DFT results

Q: What does r²SCAN give for Li2NiF6 (space group P4_2/mnm, no. 136)?
A: The net moment is 0.0 μB per atom.